Simulation summary

Formula, Space group, Case, Theory, Remark, Result
TaSbO₅, P2/m, -, MS2, -, calculated bandgap 1.4 eV
InGaO₂, P6₃/mmc, -, PBE0+D4, -, calculated bandgap 0.0 eV
CuSnO₂, P4mm, -, PBE+D3(BJ), -, density of states within about 0.2 eV of the Fermi energy 0.407 states/eV per atom; avg. Fermi velocity v_F 3.424 10⁵ m/s
VAl3O6, R3, -3% biaxial strain in the (0001) plane, PBE, -, volume 9 A^3/atom
WSSe, -, free-standing 2D crystal, GFN1-xTB (tight binding), without LO-TO splitting, highest Γ-point phonon frequency 411 cm^-1
SiGe, P6₃/mmc, -, GFN1-xTB (tight binding), -, volume 19 A^3/atom
zinc blende SiSn, -, -, PBE, -, energy per atom referenced to the C222 structure -161.3 meV/atom
TaNb₂P₃, Immm, -, PBEsol, -, formation energy per atom -0.6 eV atom⁻¹